Simulation summary

r2SCAN meta-GGA gives the 197Au Mössbauer spectrum of AuSc₆Se₅ (space group C2/m) an Au quadrupole splitting of 0.34 mm/s, a V_zz(Au) of 2.85 ×10²¹ V/m² and a η_Q(Au) of 0.84.
r2SCAN meta-GGA predicts that La₂Y₆Mg (space group Pnnm) has an abs(C_Q) for Mg of 1.94 MHz and a frequency of the uppermost Mg NQR line of 0.583 MHz.
DFT (PBEsol) predicts that CsCl-type GdCd (space group Pm-3m) has a majority-spin plasma energy of 2.4 eV, a majority-spin density of states at the Fermi level of 0.60 per eV per atom, a majority-spin electron–phonon coupling constant λ of 0.47, a majority-spin transport electron-phonon coupling constant of 0.54, a ħω_p (minority spin) of 2.9 eV and a minority-spin DOS at E_F of 0.48 per eV per atom.
r2SCAN meta-GGA gives the 197Au Mössbauer spectrum of BaCaAuZn (space group Amm2) an Au quadrupole splitting of -1.85 mm/s, a V_zz(Au) of -17.4 ×10²¹ V/m² and a η_Q(Au) of 0.06.
r2SCAN meta-GGA predicts that HgGaAlS₄ (space group I4̄) has a V_zz(Hg) of 9.41 ×10²¹ V/m², a η_Q(Hg) of 0.00, an abs(C_Q) for Hg of 88.0 MHz and a frequency of the uppermost Hg NQR line of 44.0 MHz.
r2SCAN meta-GGA gives YAuGa (space group Pnma) a V_zz(Au) of 19.6 ×10²¹ V/m², a η_Q(Au) of 0.15, an abs(C_Q) for Au of 259 MHz and a frequency of the uppermost Au NQR line of 130 MHz.
r2SCAN meta-GGA gives Lu₅Ir₄Si₁₀ (space group P4/mbm) a V_zz(Ir) of -8.75 ×10²¹ V/m², a η_Q(Ir) of 0.44, an abs(C_Q) for Ir of 173 MHz and a frequency of the uppermost Ir NQR line of 89.1 MHz.
r2SCAN meta-GGA predicts that Mg4P6N12S (space group I-43m) (at 300 K) has a phonon thermal conductivity of 42 W m⁻¹ K⁻¹, a κ_L at 100 nm grain size of 13 W m⁻¹ K⁻¹ and a lattice component of thermal diffusivity of 22 mm²/s.
HSE06 + SOC gives electrons in elpasolite Cs2NaLaCl6 (space group Fm-3m) a S (300 K, doping 1e+18 cm⁻³) of -616 μV/K, a S (300 K, doping 1e+19 cm⁻³) of -418 μV/K, a S (300 K, doping 1e+20 cm⁻³) of -230 μV/K and a S (300 K, doping 1e+21 cm⁻³) of -91 μV/K.
r2SCAN+rVV10 predicts that sulfur trioxide (space group P2₁/c) (T = 300 K) has a b-axis lattice thermal conductivity of 6.4 W m⁻¹ K⁻¹.
r2SCAN meta-GGA predicts that Pt2HfAl (space group P63/mmc) has a V_zz(Pt) of -13.4 ×10²¹ V/m² and a η_Q(Pt) of 0.00.
r2SCAN meta-GGA gives CsNa₄Cu₃Cl₁₂ (space group Im3̄) a T_CW of 4.6 K.
r2SCAN meta-GGA predicts that Na3FeO4 (space group P2/c) has a magnetic transition temperature (MFA) of 107 K and an energy span of the magnon dispersion of 16 meV.
r2SCAN meta-GGA gives Hf₆MoPt (space group I4/mmm) a V_zz(Pt) of 11.2 ×10²¹ V/m² and a η_Q(Pt) of 0.00.
r2SCAN meta-GGA gives Yb in contact with α-Ga₂O₃ (0001) a specific interfacial energy of -6.57 J/m2.
HSE06 + SOC predicts that conduction electrons in calcium peroxide (space group I4/mmm) has a S (300 K, doping 1e+18 cm⁻³) of -477 μV/K, a S (300 K, doping 1e+19 cm⁻³) of -282 μV/K, a S (300 K, doping 1e+20 cm⁻³) of -124 μV/K and a S (300 K, doping 1e+21 cm⁻³) of -72 μV/K.